Q: What does PBEsol give for the (010) surface of Si5O4N4 (Pmc21)?
A: The E_surf is 1.69 J m⁻².

Q: What does r2SCAN+rVV10 give for the (100) surface plane of tetragonal ordered AlSb0.5P0.5 (P-4m2)?
A: The E_surf is 0.85 J m⁻².

Q: What does r²SCAN give for the (01-11) surface plane of A-type neodymia?
A: The E_surf is 0.92 J m⁻².

Q: What does PBEsol give for the (0001) surface plane of trigonal Hf3C2Sb2 (P-3m1)?
A: The E_surf is 0.03 J m⁻².

Q: What does r²SCAN give for the (2-1-12) surface of Ba17HgSb6(BO3)6 (P31m) (remark: may be polar)?
A: The E_surf is 0.64 J m⁻².

Q: What does PBEsol give for the (201) surface of LiTiV2N4 (Cmmm)?
A: The E_surf is 1.04 J m⁻².

Q: What does PBEsol give for the (011) surface of LaCdTiNbO7 (Imma)?
A: The E_surf is 1.02 J m⁻².

Task: estimate the r2SCAN+rVV10 result for the (211) surface plane of cubic RuMoV2 (Fm-3m).
Answer: E_surf 3.55 J m⁻²